Within r2SCAN+rVV10, non-crystalline ZrO2-Al2O3 (26.6 mol% Al2O3, balance ZrO2) (remark: a learned potential made the glass) is found to have an optical dielectric constant of 3.98 and a relative permittivity ε_r (static) of 17.8.
non-crystalline Al2O3-Y2O3-SiO2 (27 mol% Y2O3 and 26.1 mol% SiO2, balance Al2O3) was studied in r2SCAN+rVV10 (remark: a learned potential made the glass), where its optical dielectric constant equals 3.06 and its relative permittivity ε_r (static) equals 10.4.
Within r2SCAN+rVV10, non-crystalline Al2O3-P2O5-SiO2 (28 mol% P2O5 and 13.1 mol% SiO2, balance Al2O3) (remark: a learned potential made the glass) is found to have an optical dielectric constant of 2.55 and a relative permittivity ε_r (static) of 6.31.
Within r2SCAN+rVV10, non-crystalline P2O5-doped SiO2 (13 mol% P2O5) (remark: a learned potential made the glass) is found to have an optical dielectric constant of 2.23 and a relative permittivity ε_r (static) of 4.22.
Within r2SCAN+rVV10, amorphous Hf69Al18Ti13 oxide (remark: a learned potential made the glass) is found to have an optical dielectric constant of 4.32 and a relative permittivity ε_r (static) of 18.8.
Within r2SCAN+rVV10, non-crystalline La2O3-HfO2-Al2O3 (36.2 mol% La2O3 and 17.7 mol% Al2O3, balance HfO2) (remark: a learned potential made the glass) is found to have an optical dielectric constant of 3.96 and a relative permittivity ε_r (static) of 20.8.
non-crystalline SiO2-TeO2 (26 mol% TeO2, balance SiO2) was studied in r2SCAN+rVV10 (remark: a learned potential made the glass), where its optical dielectric constant equals 2.76 and its relative permittivity ε_r (static) equals 7.03.
amorphous Zr54Hf27Ti19 oxide was studied in r2SCAN+rVV10 (remark: a learned potential made the glass), where its optical dielectric constant equals 4.78 and its relative permittivity ε_r (static) equals 22.4.